Calculated properties

r²SCAN+rVV10 gives NiAl (110) (Pm3̄m) on a CsCl (110) (Pm3̄m) substrate a shortest interatomic distance across the interface of 2.91 angstrom and an interface dipole potential step ΔV of 1.96 eV.
r²SCAN+rVV10 gives R-3m PdCoO2(01-12) on P21/c NdPO4(010) a shortest interatomic distance across the interface of 1.95 angstrom and an interface dipole potential step ΔV of 0.00 eV.
r²SCAN+rVV10 gives I4/mcm W5Si3(110) on Immm Li2PdO2(001) a shortest interatomic distance across the interface of 1.71 angstrom and an interface dipole potential step ΔV of 1.45 eV.
r²SCAN+rVV10 predicts that VB₂ (101̄1) (P6/mmm) on an AlInN₂ (010) (Pmc2₁) [wurtzite (10-10)] substrate has a shortest interatomic distance across the interface of 1.56 angstrom and an interface dipole potential step ΔV of 0.79 eV.
r²SCAN+rVV10 predicts that Ca₄Bi₂O (001) (I4/mmm) on a GeO₂ (101̄1) (P3₁21) substrate has a shortest interatomic distance across the interface of 2.13 angstrom and an interface dipole potential step ΔV of -1.38 eV.
r²SCAN+rVV10 gives LaAlO₃ (011̄2) (R3̄c) on a ZnAs (100) (Pbca) substrate a shortest interatomic distance across the interface of 1.92 angstrom.
r²SCAN+rVV10 gives Au (110) (Fm3̄m) on a SiGe (110) (F4̄3m) substrate a shortest interatomic distance across the interface of 2.36 angstrom and an interface dipole potential step ΔV of 0.07 eV.
r²SCAN+rVV10 gives Fm-3m Co2MnSi(110) on Pm-3m Ca3PN(110) a shortest interatomic distance across the interface of 1.69 angstrom and an interface dipole potential step ΔV of 2.68 eV.
r²SCAN+rVV10 predicts that LaAlO₃ (011̄2) (R3̄c) on a Cu₂CdSnS₄ (001) (I4̄2m) substrate has a shortest interatomic distance across the interface of 1.88 angstrom.
r²SCAN+rVV10 predicts that Fm-3m Ag(100) on I-42d MgGeP2(001) has a shortest interatomic distance across the interface of 2.51 angstrom.
r²SCAN+rVV10 predicts that CoAl (110) (Pm3̄m) on an AcBr₃ (101̄1) (P6₃/m) substrate has a shortest interatomic distance across the interface of 2.41 angstrom and an interface dipole potential step ΔV of 0.10 eV.
r²SCAN+rVV10 predicts that P63/mmc Mo2GaC(0001) on P42/nmc ZrO2(001) has a shortest interatomic distance across the interface of 2.01 angstrom and an interface dipole potential step ΔV of 0.26 eV.